* orthorhombic Sc2Mn4SiGeC2 in Amm2, under +2.25% shear between [100] and [001]: r2SCAN+rVV10 density of states N(E) averaged over approximately EF ± 0.2 eV 0.410 states/eV per atom, spin polarisation near the Fermi level -13.76 %, largest local magnetic moment (spin contribution) 1.878 μB